DFT results

crystal, space group, system, method, remark, result
RhAl, Pm-3m, off-center C on Al's site, PBEsol + defect scattering theory, not checked against measurements; it's magnetic in only some functionals, dilute-limit defect resistivity per at.% 31.8 μΩ cm per at.%
RuAl, No. 221, off-center substitutional B at the Ru site, RPBE + defect scattering theory, not checked against measurements, dilute-limit defect resistivity per at.% 9.66 μΩ cm per at.%
Cu, No. 225, point defect Ag_Cu, r2SCAN + defect scattering theory, -, dilute-limit defect resistivity per at.% 0.101 μΩ cm per at.%
NiSi2, Fm-3m, Co on Ni's site, LAK + defect scattering theory, not checked against measurements; the real crystal may never be dilute in its defects, dilute-limit defect resistivity per at.% 1.28 μΩ cm per at.%
TaSi2, No. 180, point defect B_i, RPBE + defect scattering theory, not checked against measurements, "average residual resistivity per at.% over crystal directions, dilute limit 30.6 μΩ cm per at.%"
CoSi2, No. 225, point defect Ta_i, PBEsol + defect scattering theory, not checked against measurements, dilute-limit defect resistivity per at.% 8.61 μΩ cm per at.%
Al, No. 225, point defect Zr_Al, LAK + defect scattering theory, -, dilute-limit defect resistivity per at.% 6.88 μΩ cm per at.%
Ni2Si, No. 62, "point defect Co_Ni, the 4c Ni site whose nearest neighbor is Si at 2.32 Å", RPBE + defect scattering theory, not checked against measurements, "average residual resistivity per at.% over crystal directions, dilute limit 5.17 μΩ cm per at.%"